Calculated properties

With AFQMC, we obtain for rock-salt cadmium sulfide a B0 of 97 GPa. As measured, CdS (hexagonal, P63mc) has a bulk modulus of 59 GPa (293 K, polycrystal average from single-crystal data).
With LDA, we obtain for hexagonal TiNiGa in P-62m, no. 189 ((10-10) in-plane biaxial strain of +0.5%) a density of states within about 0.2 eV of the Fermi energy of 0.660 states/eV per atom.
With LDA, we obtain for trigonal Ag2SnSTe2 in P3m1, no. 156 a calculated bandgap energy of 0.0 eV.
With PBEsol, we obtain for monoclinic Mn4S3Se in Cm, no. 8 (constrained to the Cd4S3Se lattice) a maximum local spin moment of 4.475 μB.
Calculations on GaSeCl in P21/m with PBEsol+D3(BJ) yield an average volume per atom of 24 Å³/atom.
With HSE06, we obtain for tetragonal Co2FeSn in P4/mmm, no. 123 an isotropic aggregate VS of 3.150 km/s and an elastic-constant Debye temperature TD of 435.3 K.
Calculations on MgGeN2 in P3m1 with AM05 yield a modulus of rigidity (Hill average) of 72.37 GPa, a Hill-averaged Young's modulus of 184.6 GPa, an elastic modulus C11 of 250.0 GPa, an elastic modulus C12 of 95.61 GPa and an elastic modulus C13 of 65.69 GPa.
Calculations on monoclinic ZnCd5S4Se2 in Cm, no. 8 with PET-OMat-S (machine-learned potential) yield a formation energy per atom of -0.6 eV atom⁻¹.
Calculations on trigonal BaY2Se3 in P-3m1, no. 164 with PBEsol (remark: without LO-TO splitting) yield a highest optical phonon frequency at Γ of 203 cm-1.
Calculations on monoclinic In2Al3As4Sb in Cm, no. 8 with SOGGA yield a formation energy per atom of -0.2 eV atom⁻¹.
Calculations on L12 Ni3Fe ((001) biaxial strain, ε∥ = +2.4%, ε⊥ = 0) with r²SCAN yield a magnetic moment of 1.3 Bohr magnetons per atom. Measurements on unstrained Ni3Fe (Cu3Au type, Pm-3m) find a saturation moment per atom of 1.2 μB (0 K, ordered state).
With LDA, we obtain for V4C3 in Cmmm a density of states within about 0.2 eV of the Fermi energy of 0.605 states/eV per atom.